DFT results

Al(CH$_{3}$CH(CH$_{2}$)CH$_{3}$)2F → Al(CH$_{3}$CH(CH$_{2}$)CH$_{3}$)2 + F (all species adsorbed, Al$_{3}$Ta(110), Al termination) by optB88-vdW//rev-vdW-DF2 (remark: this method puts whole depositions too far uphill) => energy change of the surface reaction, each species adsorbed on its own 0.68 eV
reaction SiCH3* → CH3* + Si* on Si-terminated IrSi(011) (axes b < a < c) by r2SCAN+rVV10//rev-vdW-DF2 (remark: not checked against measurements) => energy change of the surface reaction, each species adsorbed on its own -0.09 eV
amorphous SiO2, reaction Si-O + NH3 → Si-NH2 + H-O of one molecule with one Si-O bond, mean over 3 typical bonds by r2SCAN on r2SCAN+rVV10 geometries (remark: the same calculation in r2SCAN+rVV10 missed its lab check on reaction energies; a learned potential made the glass) => reaction energy ΔE referenced to the isolated molecule and the bare glass, negative if favorable 1.23 eV
reaction of adsorbed cyclo[C(O)CH$_{2}$CHCHCHCHCH$_{2}$CH] with adsorbed O to adsorbed cyclo[C(O)CH$_{2}$CHCHCHCHCHCH] and OH on Cu(111) by rev-vdW-DF2 (remark: not checked against measurements) => energy change of the surface reaction, each species adsorbed on its own -0.50 eV
surface step CHC* + O* → C2* + OH* on the (111) face of nickel by RPBE//rev-vdW-DF2 (remark: not checked against measurements) => energy change of the surface reaction, each species adsorbed on its own 0.75 eV
conversion of adsorbed Hf(NH)Cl$_{3}$ to adsorbed Hf(HCl)NCl$_{2}$ on the Hf/N-terminated HfN(100) surface by r2SCAN+rVV10//rev-vdW-DF2 (remark: this method puts whole depositions too far uphill) => energy change of the surface reaction, each species adsorbed on its own 3.34 eV
otherwise uncovered Si$_{0.5}$Ge$_{0.5}$(001)-2×1, commensurate with the silicon lattice at −2.0% strain, reaction Cl* + H* → HCl(g) (recombinative desorption) at neighbouring atoms of two dimers in one row (Si-Cl and Ge-H), 2.36 nm² cell by r2SCAN+rVV10 (remark: not checked against measurements; one random arrangement of the alloy) => reaction energy to the separated products 2.17 eV, reaction energy to the adsorbed products, before desorption 1.78 eV, desorption energy E$_{des}$ (gaseous product) 0.39 eV
clean Si(001)-2x1 with its in-plane lattice constant changed by +3.0%, reaction P (second layer) + Si (top layer) → P (top layer) + Si (second layer) (direct exchange between the top two layers; the two bonded atoms swap places directly, with no adatom or vacancy to help), 2.51 nm² cell by rev-vdW-DF2//r2SCAN+rVV10 (remark: not checked against measurements; a bare dimer is flat rather than buckled in some state; on this stretched face a flat dimer may be lower) => E$_{rxn}$ -0.46 eV